Computed values

harmonic transition-state theory on RPBE//rev-vdW-DF2 predicts that NH2N* → NHN* + H* on Rh(100) has a base-10 logarithm of the forward reaction rate constant in s⁻¹ at 200 °C of 3.9, a base-10 logarithm of the forward reaction rate constant in s⁻¹ at 300 °C of 5.3, a base-10 logarithm of the forward reaction rate constant in s⁻¹ at 400 °C of 6.2 and a 300 °C reverse rate constant per site at unit coverages, log10(k/s⁻¹) of 1.0.
harmonic transition-state theory on r²SCAN+rVV10//rev-vdW-DF2 gives the reaction CH3CH2I* → CH2CH2I* + H* on Ir(111) precovered with 4.8 I per nm² (1.03 nm² cell) (remark: the same calculation in rev-vdW-DF2 missed its lab check on clean surfaces' barriers; the layer rearranges into a higher form than its reference, and a lower one may exist) a base-10 logarithm of the forward reaction rate constant in s⁻¹ at 200 °C of 3.5, a base-10 logarithm of the forward reaction rate constant in s⁻¹ at 300 °C of 5.0, a base-10 logarithm of the forward reaction rate constant in s⁻¹ at 400 °C of 6.0, a 300 °C reverse rate constant per site at unit coverages, log10(k/s⁻¹) of 4.7 and a log10 of the reactive sticking coefficient at 300 °C, neglecting site blocking by the layer of -5.5.